Calculated properties

thermal ALD of TiSi2 on Si/Ti-terminated C54-TiSi2(131) (axes a < b < c) from Ti(CH3)2Cp2, then SiCl4, then H2 (doses: 10 Pa for 2 s then 100 Pa for 10 s then 100 Pa for 10 s, with 5 s purges) was studied in a mean-field microkinetic model on rev-vdW-DF2 (worse than guessing on published processes) (remark: this model missed its lab check; the model has no sink for the precursor's carbon, so any that stays limits growth; self-limited growth, off the film's composition, with solid TiC favoured), where its net Si atom uptake per ALD cycle at 400 °C equals 0.00 atoms/nm² and its net Ti atom uptake per ALD cycle at 400 °C equals 0.96 atoms/nm².

Within detailed balance with unit sticking on optB88-vdW//rev-vdW-DF2, a CH3Br surface species on tetragonal MoSi2(110) with Mo and Si in the outermost layer (remark: the same calculation in rev-vdW-DF2 missed its lab check on binding energies) is found to have a log10 of the desorption rate constant in s⁻¹ at 200 °C of 6.7, a log10 of the desorption rate constant in s⁻¹ at 300 °C of 8.1 and a log10 of the desorption rate constant in s⁻¹ at 400 °C of 9.1.

Within r²SCAN+rVV10, the etch step CH3Cl(g) → CH3 (on 1 As) + Cl (on 1 Ga) (CH3Cl breaking its C-Cl bond) on bare (110)-oriented GaAs substrate (computational cell spanning 1.35 nm² in the surface plane) is found to have a scissile Cl–C bond length in the transition structure of 2.17 Å and a transition-state imaginary frequency ν‡ (lower limit) of 419 cm⁻¹.

monolayer boron phosphide on a polar monolayer of α-In2Se3-type Ga2S3 (2×2 on √3×√3 cells, rotated by 30°, the polar layer strained to fit, the polar layer's dipole towards boron phosphide, which lies on its fourfold side) was studied in r²SCAN+rVV10 (remark: not checked against measurements), where its valence band offset (boron phosphide's edge minus the polar layer's) equals 0.451 eV, its valence band edge of boron phosphide relative to the vacuum below the polar layer equals -6.862 eV, its conduction band offset (boron phosphide's edge minus the polar layer's) equals -0.422 eV and its conduction band edge of boron phosphide relative to the vacuum below the polar layer equals -5.784 eV.

gaseous ReI5 (name: rhenium pentaiodide) was studied in G0W0@ωB97X-D3(BJ)//ωB97X-D3(BJ) (remark: not checked against measurements), where its binding energy of occupied level 13, counted from the highest, with levels of like energy grouped equals 13.2 eV, its binding energy of occupied level 14, counted from the highest, with levels of like energy grouped equals 20.5 eV, its binding energy of occupied level 15, counted from the highest, with levels of like energy grouped equals 20.7 eV, its binding energy of occupied level 16, counted from the highest, with levels of like energy grouped equals 21.4 eV and its binding energy of occupied level 17, counted from the highest, with levels of like energy grouped equals 22.0 eV.

Within r²SCAN, a defect pair of substitutional La on the Hf site and substitutional Y on the Zr site in HfZrO4 (Pc) (polar orthorhombic phase, Hf and Zr in alternate (001) planes, charge 0, atom: O with 1 Zr at 2.07 Å, 1 Hf at 2.15 Å, 1 La at 2.27 Å and 1 Y at 2.30 Å, 2.3 Å from the defect) is found to have a ground-state partial charge on oxygen from Bader analysis of -1.33 e and a Bader charge difference Δq of O (defective minus pristine crystal) of 0.01 e.

Within r²SCAN+rVV10//rev-vdW-DF2, cyclo[CCH2CH2CCHCH2CHCH] adsorbed on Ir(100) (remark: the same calculation in rev-vdW-DF2 missed its lab check) is found to have an E_form using CH4 gas and H2 gas as references of 6.63 eV.

a near-interface Si vacancy in SiO2/Si0.75Ge0.25(110) with the Si0.75Ge0.25 strained to match Si (in the Si0.75Ge0.25, 0.8 Å away from interface 1, site bonded to 1 oxygen and 3 silicon atoms) was studied in HSE06 (remark: one site in one model; this method missed its lab check), where its a_iso (29Si, atom with the most spin, q = +1) equals -250.1 MHz.

Within rev-vdW-DF2 on r²SCAN+rVV10 geometries, the reaction Ge-Se + H2O → Ge-OH + H-Se of one molecule with one Ge-Se bond in a-GeSe (at a typical bond of length 2.37 Å, where the Ge under attack has 2 Se and 2 Ge neighbors and the departing Se has 2 Ge, at 107° to the bond) (remark: barely checked against measurements; a learned potential made the glass; other bonds change too; probably about 0.2 eV too low, to judge by coupled cluster on molecules; the highest of 2 saddles; includes the molecule's move from another atom, where it may react more easily) is found to have a reaction barrier measured from the molecule's most stable state beside the bond of 0.95 eV.

Within HSE06-D3(BJ)//r²SCAN+rVV10, the reaction O-SiMe2Cl* + NH3 → O-SiMe2(NH2)* + HCl (co-reactant's ligand exchange; following O-H* + SiMe2Cl2 → O-SiMe2Cl* + HCl; the grafted Si is bonded to one O of the surface) on α-cristobalite SiO2(101) with a single-silanol density of 4.9 nm⁻² (calculated in a cell of 1.63 square nanometers) is found to have a computed HOMO–LUMO gap of the thin slab before reaction (including surface states) of 7.33 eV, a slab HOMO energy vs. vacuum before reaction of -8.48 eV, a lowest unoccupied energy level of the starting slab with respect to vacuum of -1.14 eV, a computed HOMO–LUMO gap of the thin slab after reaction (including surface states, any gaseous by-product removed) of 6.55 eV, an energy of the slab's highest occupied state with respect to vacuum after reaction and desorption of any gaseous byproduct of -7.60 eV and an energy of the slab's lowest unoccupied state relative to the vacuum level after reaction and removal of any gas-phase product of -1.05 eV.

Within optB88-vdW//rev-vdW-DF2, the reaction Rh(acac)3* → Rh(CH3C(O)CHC(CH2)O)(acac)2* + H* on Rh(111) precovered with 11.4 Al per nm² (1.57 nm² cell, acac: acetylacetonate) (remark: the same calculation in rev-vdW-DF2 missed its lab check on clean surfaces' barriers; the surface itself rearranges; the layer has a lower arrangement that the search missed; the search may have missed a lower arrangement of the layer) is found to have an E_a from the adsorbed reactant of 0.83 eV.

Within rev-vdW-DF2, the band of the C-O stretch of CO bonded to Ni and Ru (2 modes per cell) at the reacting site after the step Ni(CO)4 → Ni(CO)3* + CO* on bare Ru(0001) (1.0 nm² cell) (remark: the product may have lower forms) is found to have an average length of the bonds undergoing the stretching vibration of 1.175 Å.

Within r²SCAN, IrSi (Pnma) (structure type MnP, lattice parameters b < a < c, [001] tensile test under uniaxial stress conditions) is found to have an energy relative to the unstrained structure at 15% tensile strain of 176.7 meV atom⁻¹, an energy relative to the unstrained structure at 17.5% tensile strain of 228.7 meV atom⁻¹, an energy relative to the unstrained structure at 18.8% tensile strain of 254.5 meV atom⁻¹ and an energy relative to the unstrained structure at 20% tensile strain of 277.7 meV atom⁻¹.

Within r²SCAN molecular dynamics, the recoil ejection of GaCl from the surface of initially bare amorphous InGaZnO4, then modified (added HCl: 7.7 per nm²) (kick along the outward normal to the group GaCl as a whole with ligands that it shared with its neighbours, which has 3 Ga-O, 1 Ga-Cl and 1 Cl-Zn bonds to the surface and whose Ga lies 4.11 Å below the highest atom, 1.16 nm² cell at 0 K) (remark: not checked against measurements; may be off, as the trajectory didn't conserve energy well; may be lower, as a weaker kick's trajectory was cut short; it passes close to another atom; a learned potential made the glass; the threshold for a recoil of one of its atoms alone could be quite different) is found to have a recoil ejection threshold for Ga leaving as GaCl2(OH) of 12.2 eV.

Within r²SCAN+rVV10, a surface N atom (bonded to 3 H and Hf; 1.0 Å above the adsorbate-free surface's top heavy atom) beside reacted H2O (split into OH (on Hf) and H (on N)) on aminated (001) surface of monoclinic HfO2 with 3.8 bridging NH2 and 3.8 bridging OH groups per nm² (coverage 0.95 × 10¹⁴ cm⁻²) (remark: the surface is metastable, as it has a lower form; other products may be lower) is found to have a distance from N to its nearest bonded H neighbour of 1.01 Å, a distance from N to its farthest bonded H neighbor of 1.02 Å and a bonded N–Hf distance of 2.40 Å.

Within r²SCAN, Ta_Zr at the (111) CTB with a cation twin plane in ZrN (Fm-3m) (remark: not checked against measurements) is found to have a segregation energy at the site closest to the fault plane (negative = bound) of -0.120 eV and a Δγ per 1% of sites (dilute random solution estimate) of -3.9 mJ/m².